Computed values

Within r2SCAN+D3(BJ), a sheet of Ti2SiAsTe2 (P-4m2) (2 layers) (remark: doubtful) is found to have an energy of cleavage of 0.50 J/m2. Within PET-MAD-S 1.6 (machine-learned potential), a neutral Al-on-Sr antisite in SrAl (Cmcm) (32-atom cell, Al-rich) is found to have an energy of formation of 0.12 eV.